DFT results

Ta at the coincidence boundary between Ru (0001) and 3C-SiC (111) terminated by Si (most stable site, solute coverage 1 atom per 0.76 nm², 4:3 coincidence cell, 30° rotation, SiC strained 1.4% and 1.4%) was studied in r²SCAN (remark: an idealized interface, with no sites tried inside the SiC), where its distance from the Ta solute to the nearest C atom equals 2.46 angstrom, its distance from the Ta solute to the nearest Ru atom equals 2.68 angstrom, its distance from the Ta solute to the nearest Si atom equals 2.77 angstrom, its q_Bader of the Ta solute equals 1.43 e, its atomic magnetic moment of the Ta solute, Hirshfeld partitioning equals 0.00 μ_B and its Ta solute Voronoi volume equals 14.7 Å³.